DFT results

1. dried amorphous SiO2 surface with strained, exposed Si and a free OH density of 1.4 nm⁻², C atom (in CO; bonded to O, and to O and Si of the surface) of reacted CO (inserted into a surface Si-O bond), adsorption density 0.69 nm⁻²: r2SCAN ΔSCF on r2SCAN+rVV10 geometries (remark: its lab check passed, but had no case like this; one small patch, and a learned potential made the glass; the surface is metastable, as it has a lower form; other products may be lower; less sure, as electrons probably drifted into a level that the hole pulls down) C 1s BE (vs. E_vac of the adsorbate-free surface, one-point calibration to experiment) 294.43 eV